We ran r²SCAN on cubic Th<sub>2</sub>S<sub>3</sub>F<sub>2</sub> [Ia-3d, #230] and found that its density ρ is 6.77 g/cm³, its signed distance to the hull of all other phases (positive above) is 119 meV per atom and its cohesive energy of the solid is 6.16 eV per atom.
We ran r²SCAN on the (10-14) surface plane of rhombohedral Ba<sub>3</sub>Pd<sub>8</sub>Hg [R3m, #160] and found that its E<sub>surf</sub> is 0.96 J/m^2.
We ran HSE06 on orthorhombic Ca<sub>4</sub>SiTe<sub>2</sub> [Pnma, #62] and found that its calculated lowest direct bandgap is 0.77 eV and its calculated band gap in the presence of spin-orbit coupling is 0.70 eV.
We ran r²SCANh on monoclinic Zn<sub>8</sub>Al<sub>7</sub>GeSiP<sub>7</sub>S<sub>8</sub> [Cm, #8] and found that its calculated E<sub>gap</sub> is 1.70 eV.
When tetragonal FePd<sub>2</sub>Au<sub>2</sub> [I4/mmm, #139] is calculated with r²SCAN (remark: the magnetic order is undecided), the magnetic moment per atom is 0.00 μ_B/atom.
We ran r²SCAN on monoclinic HfTi<sub>5</sub>N<sub>6</sub> [C2/m, #12] and found that its magnetic moment per atom is 0.00 μ_B/atom.
We ran r²SCAN+U on Li16Ni4MoO4(PO4)7 [P1] and found that its shear modulus G is 29 GPa and its tensile modulus is 73 GPa.
We ran r²SCANh on triclinic Hf<sub>5</sub>Zr<sub>15</sub>O<sub>37</sub>S [P1, #1] and found that its formation energy from the elements is -3.60 eV per atom.
We ran r²SCAN+rVV10 on orthorhombic Ca<sub>2</sub>BiRu<sub>2</sub>O<sub>7</sub> [Cmc2<sub>1</sub>, #36] and found that its K<sub>0</sub> is 170 GPa.
When trigonal HfBe<sub>2</sub>C<sub>2</sub> [P-3m1, #164] is calculated with HSE06, the magnetic moment per atom is 0.00 μ_B/atom.
We ran PBEsol on hexagonal Hf<sub>3</sub>InB<sub>5</sub> [P-6m2, #187] and found that its average surface energy of the equilibrium crystal shape is 1.08 J/m^2, its percentage of total facet area from the dominant form in the equilibrium morphology is 73 % and its particle elongation (Gibbs–Wulff construction) is 1.
When orthorhombic Ti<sub>3</sub>CuAu<sub>2</sub> [Pmma, #51] is calculated with r²SCAN (remark: the magnetic order is undecided), the magnetic moment per atom is 0.00 μ_B/atom.
We ran r²SCAN+rVV10 on rhombohedral ordered Mg<sub>0.5</sub>Zn<sub>0.5</sub>Te [R3m, #160] and found that its shear modulus G is 17 GPa and its tensile modulus is 46 GPa.
When tetragonal Mg<sub>4</sub>ThN<sub>4</sub> [I4/m, #87] is calculated with r²SCAN, the magnetic moment per atom is 0.00 μ_B/atom.
We ran r²SCAN+U on orthorhombic Ca<sub>7</sub>Cu<sub>17</sub>O<sub>24</sub> [Pmm2, #25] and found that its magnetic moment per atom is 0.00 μ_B/atom.
When trigonal AlTe [P-3m1, #164] is calculated with r²SCAN+rVV10, the K<sub>0</sub> is 25 GPa.